formula & space group & system & functional & result \\
\hline
Ca2GeSe3 & P-3m1 & - & HSE & calculated direct gap Eg,dir 2.194 eV; hole effective mass (harmonic mean over directions) 0.784 m₀ \\
AlBP₂ & No. 31 & - & LC-ωPBE & calculated direct gap Eg,dir 6.053 eV \\
Au3VS2Te2 & Cmm2 & - & HSE & calculated direct gap Eg,dir 1.301 eV \\
InAl3N4 & Amm2 & -2.4% uniaxial strain along [100], other dimensions held & B1WC & calculated direct gap Eg,dir 3.093 eV \\